Computed values

| compound | symmetry | theory | enthalpy of formation [eV atom⁻¹] |
|---|---|---|---|
| Zr$_{3}$HfS$_{8}$ | Pmm2 | DFT-PBE | -1.3 |
| ZnPtTi$_{4}$ | C2/m | SevenNet-0 (machine-learned potential) | -0.5 |